First-principles data

Q: What does DFT (r2SCAN) give for Ti4Fe2Ir4Pd2ZnGa3 (Fmm2)?
A: The volumetric mass density is 11.61 g/cc, the average nearest-neighbor distance is 2.601 angstrom, the cell length a is 8.234 angstrom, the cell parameter along the b axis is 8.249 angstrom, the unit cell dimension c is 13.14 angstrom and the mean separation ⟨d⟩ between zinc and its 14 closest neighbors is 2.810 angstrom.

Q: What does DFT (LDA) give for the (100) CoNi2Cu surface (I4/mmm) (5.2 Å slab)?
A: The work function Φ is 5.06 eV.

Task: estimate the SevenNet-0 (machine-learned potential) result for a F_O center in Ba2ZrSnO6 (I4/mmm) (1-in-18 replacement).
Answer: ΔE_sub -0.30 eV

Q: What does OFR2 give for Mo3Al2C (P4132) (remark: doubtful: it includes the strain energy of another functional's geometry)?
A: The E_f is -0.22 eV per atom.

Task: estimate the hybrid DFT (HSE06) result for a neutral v_Bi center (next to 6 Au and 1 Ge) in Au4GeBi2 (P21/m) (periodic cell with 28 atoms).
Answer: average DOS within approximately ±0.4 eV of the Fermi level 0.346 states/eV per atom

Q: What does DFT-PBEsol give for a neutral v_O center (site 2 of 3) in RhAgP2O8 (C2/m) (periodic cell with 36 atoms)?
A: The average DOS within approximately ±0.4 eV of the Fermi level is 0.470 states/eV per atom, the electron spin polarization in an energy window around E_F is -0.48 %, the net spin magnetic moment per cell is 0.172 μB and the highest spin magnetic moment among all atomic sites is 0.074 μB.

Q: What does mBEEF give for IrB3 (P63/mmc)?
A: The average DOS within approximately ±0.4 eV of the Fermi level is 0.396 states/eV per atom.

Q: What does DFT (LDA) give for the (110) TaPd surface (P4/mmm) (9.8 Å slab)?
A: The work function Φ is 4.57 eV.

Q: What does DFT (r2SCAN) give for CsInBiH (P3m1)?
A: The calculated bandgap energy is 0.22 eV.

Q: What does r²SCAN+D3(BJ)-ATM give for Mg4La5Ag (P4/mmm)?
A: The average DOS within approximately ±0.4 eV of the Fermi level is 0.993 states/eV per atom.

Task: estimate the r²SCAN+D3(BJ)-ATM result for a neutral Mg vacancy (site 1 of 2) in Mg2CdZn4O7 (Cm) (28-atom cell).
Answer: net spin magnetic moment per cell 0.000 μB and highest spin magnetic moment among all atomic sites 0.439 μB

Q: What does v2-sregTM give for the (010) V5Ni surface (Cmmm) (6.0 Å slab)?
A: The average DOS within approximately ±0.2 eV of the Fermi level is 1.974 states/eV per atom.

Task: estimate the hybrid DFT (HSE06) result for Sc4Ni2ZnGa (R-3m) (remark: doubtful: it includes the strain energy of another functional's geometry).
Answer: E_f -0.49 eV per atom

Q: What does WC give for the (010) surface of MgCdZn3Te5 (Imm2) (8.8 Å film)?
A: The ionization energy is 5.34 eV.

Q: What does DFT (r2SCAN) give for the (010) surface of CrGa2Sb2 (Ibam) (5.8 Å film)?
A: The total magnetic moment per atom is 0.41 μ_B/atom.

Q: What does HISS give for the (001) americium(II) iodide surface (P21/c) (15.2 Å slab) (remark: doubtful: it includes the strain energy of another functional's geometry)?
A: The E_surf is 0.29 J/m².

Task: estimate the DFT (r2SCAN) result for K2CaMgAs2 (P-4m2).
Answer: cell length a 4.803 angstrom and unit cell dimension c 7.759 angstrom

Task: estimate the PBEsol+D3(BJ)-ATM result for ScAlO3 perovskite (Pnma).
Answer: calculated width of the largest electronic gap close to E_F 4.689 eV and calculated occupied-unoccupied gap 4.689 eV

Q: What does hybrid DFT (HSE06) give for a Li_Cd center (next to 4 Se) in MgCd4S3Se2 (Cm) (1-in-12 replacement)?
A: The calculated width of the largest electronic gap close to E_F is 1.866 eV and the calculated occupied-unoccupied gap is 0.000 eV.

Task: estimate the hybrid DFT (HSE06) result for the (100) K2PdS2 surface (Immm) (10.8 Å slab).
Answer: ionization energy 3.05 eV

Q: What does hybrid DFT (HSE06) give for In4GaTe3Se2 (R-3m)?
A: The calculated bandgap energy is 0.00 eV.

Q: What does DFT-PBEsol give for Zr4CoAg (P4/mmm)?
A: The transverse wave speed c_T in a polycrystalline solid is 2.437 km s⁻¹ and the Θ_D (elastic) is 304.6 K.

Q: What does DFT-PBEsol give for a Rb_Sr center (6-fold site) in Sr2MoO5 (C2/m) (1-in-8 replacement)?
A: The net spin magnetic moment per cell is 1 μB and the highest spin magnetic moment among all atomic sites is 0.383 μB.

Task: estimate the hybrid DFT (HSE06) result for Al2PAs (Pmn21).
Answer: calculated minimum direct band gap 2.349 eV

Q: What does DFT (r2SCAN) give for a Re_Cu center in chalcopyrite copper aluminum ditelluride (1-in-10 replacement)?
A: The net spin magnetic moment per cell is 2 μB and the highest spin magnetic moment among all atomic sites is 1.102 μB.

Q: What does DFT (r2SCAN) give for the (10-10) Cu2Al surface (P-3m1) (3.6 Å slab)?
A: The average nearest-neighbor distance is 2.400 angstrom, the slab thickness between the outermost nuclei is 2.647 angstrom and the shortest interatomic distance is 2.340 angstrom.

Q: What does DFT (r2SCAN) give for the (10-10) ScTiNi surface (P-62m) (9.1 Å slab)?
A: The average DOS within approximately ±0.2 eV of the Fermi level is 0.980 states/eV per atom.

Task: estimate the DFT (r2SCAN) result for a Br_O center (site 2 of 3) in WAlO4 (C2/m) (1-in-24 replacement).
Answer: highest spin magnetic moment among all atomic sites 0.186 μB

Q: What does DFT-PBEsol give for a Ge_Zn center in zinc metasilicate ilmenite (1-in-8 replacement)?
A: The ΔE_sub is 2.14 eV.

Q: What does DFT-PBEsol give for a neutral Si_i center in Si5C (P2/m) (24-atom cell, Si-rich growth conditions)?
A: The formation energy is 1.42 eV.

Q: What does hybrid DFT (HSE06) give for a neutral v_Ga center in Hf6CuGa2 (P-62m) (27-atom supercell, referenced to the pure elements) (remark: doubtful: it includes the strain energy of another functional's geometry)?
A: The formation energy is 3.34 eV.

Q: What does DFT (LDA) give for V2CoGa (P4/mmm)?
A: The average DOS within approximately ±0.4 eV of the Fermi level is 1.133 states/eV per atom.